First-principles data

According to optB86b-vdW, a bilayer of H-MoSeTe (Se-Mo-Te from the bottom) in AbA AcA stacking (stacking notation starts at the bottom, capitals mark anions) (remark: not checked against measurements; sensitive to the choice of valence shells) has a stacking energy relative to AbA BaB of 86.35 meV per unit cell and a van der Waals gap (distance between facing atomic planes) of 3.912 Å.